First-principles data

formula	functional	n-type Schottky barrier height [eV]	experimental value
Au(001)/B-type pentoxide-structured Ta<sub>2</sub>O<sub>5</sub>(100) stack	r2SCAN+rVV10 with HSE06 band edges	0.70	Au on Ta2O5: Schottky barrier for electrons = 1.6 eV (film, 298 K, gas-anodized oxide, Schottky emission)